First-principles data

Ge-I, substitutional S (SGe), neutral charge state; HSE06 (remark: rough, as its electronic state depends on the k-points; the force constants are rough); stretching force constant between S and Ge (the 4 nearest Ge): 1.5 eV/Å²